Computed values

Within HSE, Sc on Hf's site next to Ta on Hf's site in monoclinic HfO2 in P21/c (charge +1, spin 1/2, about C1 symmetry, nucleus: Sc with 7 O at 2.05 to 2.31 Å, part of the defect, 2.19 Å from the atom with the most spin) is found to have an atomic spin population (Voronoi partitioning) of -0.009 electrons, an integrated s spin density inside the atomic PAW sphere of -0.001 electrons, a site-projected net spin of p character (PAW sphere) of -0.002 electrons and an integrated d spin density inside the atomic PAW sphere of -0.010 electrons.

Within HSE, the S_{Si}–Au_{Si} center in diamond cubic Si (charge +1, spin 1, about C3v symmetry, nucleus: Si with 4 Si at 2.34 to 2.36 Å, 3.85 Å from the atom with the most spin, mean of 6 alike) (remark: the ground state is unsure) is found to have an atomic spin population (Voronoi partitioning) of 0.043 electrons, an integrated s spin density inside the atomic PAW sphere of 0.002 electrons, a site-projected net spin of p character (PAW sphere) of 0.011 electrons and an integrated d spin density inside the atomic PAW sphere of 0.004 electrons.